Simulation summary

Compound  Symmetry  System  Theory  Remark  Result
La1 O1 Sn1  P4/nmm  -  r2SCAN+rVV10  doubtful  density of states within about 0.4 eV of the Fermi level 0.288 states/eV per atom
Mo6B2Ge  P312  -  DFT-LDA  -  density of states within about 0.4 eV of the Fermi level 0.588 states/eV per atom; energy of mixing from Mo2Ge and Mo2B in the P-31m structure 181.6 meV/atom
Cu1 Nb6 Ni2 Pt3  C2/m  at 5 GPa  rev-vdW-DF2  -  density of states within about 0.4 eV of the Fermi level 0.672 states/eV per atom
Ti1 Zr1  P6̄m2  1 + 1 superlattice  DFT (r2SCAN)  -  density of states within about 0.4 eV of the Fermi level 1.137 states/eV per atom; Drude plasma energy (mean over directions) 3.732 eV; Drude plasma energy (in the basal plane) 3.831 eV; Drude plasma energy (along c) 3.527 eV; resistivity times mean free path, ρλ (mean over directions) 14.04 10⁻¹⁶ Ω m²; resistivity times mean free path, ρλ (in the basal plane) 14.29 10⁻¹⁶ Ω m²
Zr5TiSn2  I4/mmm  -  GAM  -  density of states within about 0.4 eV of the Fermi level 1.331 states/eV per atom
Pb6S5  C2/m  +1% biaxial strain in the (001) plane  DFT (r2SCAN)  -  density of states within about 0.4 eV of the Fermi level 0.148 states/eV per atom; energy relative to the unstrained cell 0.784 meV/atom; mean in-plane stress, positive in tension 0.454 GPa
Ge1 In4 S1 Te6  P3̄m1  -  TASK  -  density of states within about 0.4 eV of the Fermi level 0.151 states/eV per atom
Al1 Ga1 Se4 Y6  C2/m  +1.5% biaxial strain in the (001) plane  SCAN+rVV10  -  density of states within about 0.4 eV of the Fermi level 0.243 states/eV per atom; energy relative to the unstrained cell 3.471 meV/atom; mean in-plane stress, positive in tension 1.615 GPa
Co1 Si1 Ta4  I422  -  DFT (PBEsol)  -  density of states within about 0.4 eV of the Fermi level 0.833 states/eV per atom; highest zone-centre vibration of the computed cell 429.0 cm⁻¹; energy of mixing from Ta2Si and Ta2Co in the I4/mcm structure -30.93 meV/atom
Se7 Ta4 Te1  P3m1  -  optB86b-vdW  -  density of states within about 0.4 eV of the Fermi level 0.515 states/eV per atom
P2 Y1 Zr1  C2/m  -  DFT (r2SCAN)  -  density of states within about 0.4 eV of the Fermi level 0.363 states/eV per atom; highest zone-centre vibration of the computed cell 347.5 cm⁻¹
Al2 S3 Se1 Sn2  Fmm2  -  DFT (PBEsol)  -  density of states within about 0.4 eV of the Fermi level 0.278 states/eV per atom; shear modulus (Hill average) 17.42 GPa; Young's modulus (Hill average) 45.89 GPa; highest zone-centre vibration of the computed cell 466.8 cm⁻¹; energy of mixing from AlSnS2 and AlSnSe2 in the I4/mcm structure -0.865 meV/atom; Poisson's ratio (Hill average) 0.318